First-principles data

1. ordered Rb₀.₅K₀.₅F (#123): rSCAN alloy formation enthalpy from the Fm3̄m parent compounds KF and RbF 16.26 meV/atom